According to LAK, PbSr2Ge2 [No. 65] (r²SCAN geometry, a < c < b setting) has a mean Fermi velocity of 8.08 ×10⁵ m/s.